DFT results

compound	symmetry	case	theory	remark	result
NbVO5	P4/n	-	r2SCAN meta-GGA	-	computed band gap 2.24 eV
(010)-oriented TiRuO4 surface	Cmmm	-	r2SCAN meta-GGA	-	surface energy 0.88 J/m²
(112)-oriented TiAu2 surface	I4/mmm	-	r2SCAN meta-GGA	-	work function 4.04 eV
CuMg11Ni12O24	P-1	-	r2SCAN+U	-	shear modulus 108 GPa; Young's modulus 272 GPa
(110)-oriented Ni6IrCu surface	Fm-3m	-	r2SCAN meta-GGA	-	work function 4.60 eV
Mg4TeSe3	P4/nmm	-	r2SCAN+rVV10	-	volume 21.8 Å³ per atom
Zr2MnIr5B2	P4/mbm	elements: metals	r2SCAN meta-GGA	-	energy of the cheapest swap of two unlike atoms 1.51 eV
(10-10)-oriented PtSn4 surface	P3_121	-	r2SCAN meta-GGA	-	surface energy 0.52 J/m²
Li2La8Si6O24(O2)	P-6	-	r2SCAN meta-GGA	-	volume 14.2 Å³ per atom
TbSiSe3	R-3	-	r2SCAN meta-GGA	-	density 4.98 g/cm³; energy above competing phases 22 meV/atom
TiCl2 (titanium(II) chloride)	P6_3/mmc	-	HSE06 hybrid DFT	-	computed band gap 1.36 eV
Ga2GeSiTe2	R3m	-	HSE06 hybrid DFT	-	computed least direct gap 1.33 eV; computed band gap with spin-orbit coupling 0.96 eV
Mg3In7Te8	R-3m	-	r2SCAN+rVV10	-	density 5.67 g/cm³; energy above competing phases 90 meV/atom; cohesive energy 2.94 eV/atom; states at Fermi level 0.27 per eV per atom
(010)-oriented Ti15Sn4OsO40 surface	P-1	-	r2SCAN meta-GGA	may be polar	surface energy 1.00 J/m²
Ca2HgN	Cmcm	-	r2SCAN+rVV10	-	density 5.84 g/cm³; cohesive energy 3.35 eV/atom; states at Fermi level 0.413 per eV per atom
Pb2Y4N3	P-3m1	-	r2SCAN meta-GGA	-	volume 19.4 Å³ per atom
Ca3Sc4O9	C2/m	-	HSE06 hybrid DFT	-	computed least direct gap 4.77 eV; density 3.80 g/cm³; energy above competing phases 30 meV/atom
Rb4Ag3Cl10	I4/mmm	-	r2SCAN+rVV10	-	density 3.68 g/cm³; energy above competing phases 4 meV/atom; cohesive energy 3.00 eV/atom; states at Fermi level 0.26 per eV per atom
ScHf2N	P-3m1	-	r2SCAN meta-GGA	-	density 10.16 g/cm³; energy above competing phases 26 meV/atom; cohesive energy 6.46 eV/atom; states at Fermi level 0.44 per eV per atom
La2O3 (lanthanum sesquioxide)	R-3m	-	r2SCAN meta-GGA	-	net moment 0.00 μB per atom
CsYScThTe2	P4mm	-	r2SCAN meta-GGA	-	volume 32.2 Å³ per atom
CaTa2O4	Pbcm	-	r2SCAN meta-GGA	-	energy of formation -2.89 eV per atom
Ni2TaSi	P6_3/mmc	-	DFT (PBEsol)	-	bulk modulus 238 GPa
(111)-oriented Ra2CeRuO6 surface	Fm-3m	on: cation	r2SCAN meta-GGA	with the H2O split	adsorption energy of H2O on a metal or metalloid ion -1.22 eV; adsorption energy of CO on a metal or metalloid ion less that of H2O -1.05 eV